DFT results

We ran HSE12s on LuYO4 (space group Cm) and found that its calculated smallest direct gap is 6.441 eV. When TiPtAl (space group P63/mmc) is calculated with r2SCAN+SOC, the density of states within about 0.2 eV of the Fermi level is 0.617 states/eV per atom. When CdCu6In (space group P-6m2) is calculated with hybrid DFT (HSE06), the bulk modulus is 103 GPa. We ran PBEsol+SOC on tetragonal FePd<sub>2</sub>Cu (space group P4/mmm) (uniaxial [001] strain of +1.5%, laterally clamped) and found that its magnetic moment is 0.88 μB/atom. We ran hybrid DFT (HSE06) on trigonal TiTaGaC (space group P-3m1) and found that its formation energy is -0.79 eV/atom. We ran PET-MAD-S 1.6+D3(BJ) (machine-learned potential) on CaZn2S2Te (space group P3m1) and found that its elastic constant C11 is 75.74 GPa, its elastic constant C12 is 37.80 GPa, its elastic constant C13 is 35.00 GPa, its elastic constant C33 is 95.54 GPa and its elastic constant C44 is -1.89 GPa. We ran MACE-MPA-0 (machine-learned potential) on orthorhombic Ti<sub>3</sub>Ir<sub>2</sub>NiZnAl<sub>2</sub> (space group Amm2) and found that its bulk modulus is 138 GPa. When Hf2WIn (space group P4/mmm) is calculated with DFT (r2SCAN), the formation energy is -0.19 eV/atom.